Calculated properties

amorphous In-Ga-Zn oxide (In:Ga:Zn = 2:2:1), In atom (bonded to 6 O; 2.86 Å from the defect) at interstitial H (charge +1; as a hydroxyl; nearest metals Ga at 2.4 Å, Zn at 2.5 Å, Ga at 2.5 Å, Ga at 2.8 Å and In at 2.9 Å) | r2SCAN meta-GGA (remark: such values missed their lab check, which had only other elements; a learned potential made the glass; includes a lasting rearrangement of the glass) | C_Q(¹¹⁵In): 217 MHz | quadrupolar asymmetry parameter ηQ: 0.38
amorphous In-Ga mixed oxide with a molar In-to-Ga ratio of 3:1, In atom (bonded to 6 O; 2.71 Å from the defect) at interstitial H (charge +1; as a hydroxyl; nearest metals In at 2.7 Å, In at 2.8 Å, In at 2.8 Å, Ga at 3.0 Å and In at 3.2 Å) | HSE06 on r2SCAN geometries (remark: such values missed their lab check, which had only other elements; a learned potential made the glass; includes a lasting rearrangement of the glass) | C_Q(¹¹⁵In): 183 MHz